Calculated properties

compound, space group, method, result
NiNa5SO2, "P4/mmm, tetragonal", GGA-PBEsol, ΔE_f -1.08 eV per atom
NaAgS (sodium silver sulfide), "Pnma, orthorhombic", GGA-PBE, longest Na–neighbour distance in the first coordination sphere 3.504 Å